First-principles data

Zn2Pt9Pd (space group P4/mmm) / r²SCAN / per-atom electron population of the occupied Pd(4d) states: 9.2 / mean energy of the filled palladium 4d states measured from the Fermi level: -2.89 eV / per-atom electron population of the occupied Pt(5d) states: 9.0 / mean energy of the filled platinum 5d states measured from the Fermi level: -3.38 eV / per-atom electron population of the occupied Zn(3d) states: 10 / mean energy of the filled zinc 3d states measured from the Fermi level: -7.23 eV
La4Ge2C (space group Cmce) / r²SCAN / N_5d(E_F) of La in states/(eV·La atom): 0.069 / N_4f(E_F) of La in states/(eV·La atom): 0.012 / N_4s(E_F) of Ge in states/(eV·Ge atom): 0.00 / N_4p(E_F) of Ge in states/(eV·Ge atom): 0.034 / N_2p(E_F) of C in states/(eV·C atom): 0.11
IrPdSrO6 (space group P-31c) / HSE06 / theoretical minimum vertical gap between the valence and conduction bands: 2.01 eV
Al4EuBaO8 (space group P-31m) / r²SCAN / unsigned quadrupole coupling constant (QCC) of Eu: 266 MHz / highest NQR transition frequency for Eu: 79.7 MHz / V_zz at the Al nucleus: 0.46 ×10²¹ V/m² / asymmetry parameter η of the Al EFG tensor: 0.00 / unsigned quadrupole coupling constant (QCC) of Al: 1.62 MHz / highest NQR transition frequency for Al: 0.486 MHz
Zr3CBi (space group Cmcm) / r²SCAN / DOS(E_F): 0.45 per eV per atom
IrHBr4 (space group C2/c) / r2SCAN+rVV10 shifted to the HSE06 gap / n(0): 2.11 / high-frequency dielectric constant ε_∞: 4.45 / refractive index at 589 nm: 2.21 / static electronic birefringence: 0.179 / birefringence Δn at 589 nm: 0.208 / Abbe's number: 13
Cu2PdCa2 (space group Immm) / r²SCAN / ω_p: 4.95 eV / RMS Fermi velocity: 6.67 ×10⁵ m/s / resistivity–mean free path product (ρλ): 13.8 ×10⁻¹⁶ Ω m² / minimum plasma energy ħω_p: 4.21 eV / largest intraband plasma frequency: 5.41 eV / resistivity scaling figure of merit ρλ for the best axis: 11.6 ×10⁻¹⁶ Ω m²
Ir3NiGe4 (space group Pm) / r²SCAN (remark: metallic, and in good metals electrons carry most of the heat) / B/G: 2.30 / longitudinal elastic wave velocity (v_l): 4.72 km/s / transverse acoustic velocity: 2.48 km/s / mean sound speed: 2.77 km/s / Debye characteristic temperature: 333 K / minimum phonon thermal conductivity: 0.88 W m⁻¹ K⁻¹